ωB97X-D3(BJ) run on gaseous W(CO)3(NH3)⁻, doublet, anion of: amminetricarbonyltungsten finished: highest Hirshfeld spin population on one carbonyl ligand = 0.09, Hirshfeld spin population on the ammine ligand = 0.20
ωB97X-D3(BJ) run on gaseous Ni(CO)2(PMe3)⁺, doublet, cation of: dicarbonyl(trimethylphosphine)nickel finished: highest Hirshfeld spin population on one carbonyl ligand = 0.03, Hirshfeld spin population on the trimethylphosphine ligand = 0.04
ωB97X-D3(BJ) run on gaseous W(CO)4(OH2)⁻, doublet, anion of: aquatetracarbonyltungsten finished: highest Hirshfeld spin population on one carbonyl ligand = 0.29, Hirshfeld spin population on the aqua ligand = 0.02
ωB97X-D3(BJ) run on gaseous W(CO)2(NH3)⁺, quartet, cation of: amminedicarbonyltungsten finished: highest Hirshfeld spin population on one carbonyl ligand = 0.20, Hirshfeld spin population on the ammine ligand = 0.05
ωB97X-D3(BJ) run on gaseous Ni(CO)2(PH3)⁺, doublet, cation of: dicarbonyl(phosphine)nickel finished: highest Hirshfeld spin population on one carbonyl ligand = 0.03, Hirshfeld spin population on the phosphine ligand = 0.04
ωB97X-D3(BJ) run on gaseous Mo(CO)4(SMe2)⁺, doublet, cation of: tetracarbonyl(dimethyl sulfide)molybdenum finished: highest Hirshfeld spin population on one carbonyl ligand = 0.13, Hirshfeld spin population on the dimethyl sulfide ligand = 0.07
ωB97X-D3(BJ) run on gaseous Mo(CO)3(PH3)⁻, doublet, anion of: tricarbonyl(phosphine)molybdenum finished: highest Hirshfeld spin population on one carbonyl ligand = 0.21, Hirshfeld spin population on the phosphine ligand = 0.17
ωB97X-D3(BJ) run on gaseous Fe(CO)3(N2), name: tricarbonyl(dinitrogen)iron finished: highest Hirshfeld spin population on one carbonyl ligand = 0.06, Hirshfeld spin population on the dinitrogen ligand = 0.12
ωB97X-D3(BJ) run on gaseous Fe(CO)4(PH3)⁺, doublet, cation of: tetracarbonyl(phosphine)iron finished: highest Hirshfeld spin population on one carbonyl ligand = 0.03, Hirshfeld spin population on the phosphine ligand = 0.02
ωB97X-D3(BJ) run on gaseous Ir(CO)2(NO)⁺, doublet, cation of: dicarbonyl(nitrosyl)iridium finished: highest Hirshfeld spin population on one carbonyl ligand = 0.05, Hirshfeld spin population on the nitrosyl ligand = 0.78
ωB97X-D3(BJ) run on gaseous W(CO)2(NH3), name: amminedicarbonyltungsten finished: highest Hirshfeld spin population on one carbonyl ligand = 0.15, Hirshfeld spin population on the ammine ligand = 0.04
ωB97X-D3(BJ) run on gaseous Fe(CO)3(NCMe)⁻, doublet, anion of: (acetonitrile)tricarbonyliron finished: highest Hirshfeld spin population on one carbonyl ligand = -0.01, Hirshfeld spin population on the acetonitrile ligand = 0.05